{"compound": "delafossite CuO2Y", "space_group": "R-3m", "system": "biaxially strained by -2% in the (11-20) plane", "method": "PBEsol", "lowest optical phonon at the zone centre (negative if imaginary) [cm⁻¹]": 119.9, "mean electronic relative permittivity": 5.132, "long-wavelength refractive index (mean over directions)": 2.265}
{"compound": "Cu2CdSiSeTe3", "space_group": "Cm", "method": "SevenNet-l3i5 (machine-learned potential)", "lowest optical phonon at the zone centre (negative if imaginary) [cm⁻¹]": 44.50}
{"compound": "Cs3AuBr2", "space_group": "I4/mmm", "method": "HSE06", "lowest optical phonon at the zone centre (negative if imaginary) [cm⁻¹]": 18.80}
{"compound": "cubic La2Se4Sr", "space_group": "Fd-3m", "method": "PET-OMAD-S (machine-learned potential)", "lowest optical phonon at the zone centre (negative if imaginary) [cm⁻¹]": -40.77}
{"compound": "TiTa2W3", "space_group": "P4/mmm", "method": "PET-OMAD-S (machine-learned potential)", "lowest optical phonon at the zone centre (negative if imaginary) [cm⁻¹]": 65.57}
{"compound": "In4GaN5", "space_group": "Imm2", "method": "SOGGA11", "lowest optical phonon at the zone centre (negative if imaginary) [cm⁻¹]": 69.38}
{"compound": "tetragonal ReRhZr2", "space_group": "P4/mmm", "method": "GAM", "lowest optical phonon at the zone centre (negative if imaginary) [cm⁻¹]": 135.4}
{"compound": "orthorhombic BaGe6Pt2Sr", "space_group": "Amm2", "system": "ε_[001] = -1%, uniaxial", "method": "PBEsol", "lowest optical phonon at the zone centre (negative if imaginary) [cm⁻¹]": 82.28}